{"compound": "MoTe3S8", "space_group": "R-3m", "method": "vdW-DF-cx", "net magnetization [μ_B/atom]": 0.0}
{"compound": "Mo4ZnSiC2", "space_group": "P-6m2", "method": "PET-MAD-S 1.6 (machine-learned potential)", "average volume per atom [Å³ per atom]": 13}
{"compound": "Ti3WNi2", "space_group": "P4/mmm, no. 123", "method": "LDA", "N(E) within ~0.2 eV of EF [states/eV per atom]": 1.216}
{"compound": "HfPt2Ni", "space_group": "I4/mmm, no. 139", "method": "HISS", "calculated Eg [eV]": 0.0}
{"compound": "Pb3SnS4", "space_group": "Amm2", "system": "-0.8% biaxial strain in the (001) plane", "method": "r2SCAN+rVV10", "lowest Γ-point phonon frequency excluding acoustic modes (imaginary reported as negative) [cm^-1]": -31.39}
{"compound": "NbAu", "space_group": "Cmme, no. 67", "method": "PET-OMAD-S (machine-learned potential)", "GH [GPa]": 29.45, "Hill-averaged Young's modulus [GPa]": 83.49, "Poisson's ratio (Voigt–Reuss–Hill average)": 0.417, "isotropic aggregate VP [km/s]": 3.847, "polycrystalline transverse sound velocity [km/s]": 1.449, "elastic-constant Debye temperature TD [K]": 189.8}
{"compound": "CsKAgSb", "space_group": "P21/m, no. 11", "system": "biaxial ε∥ = -1.2%, (001) plane", "method": "r2SCAN", "remark": "without LO-TO splitting", "maximum zone-center phonon frequency (no LO-TO splitting) [cm^-1]": 192}
{"compound": "Ba2Zn2SiGa", "space_group": "P-6m2, no. 187", "method": "PBEsol", "ρ(300 K) [μΩ cm]": 61}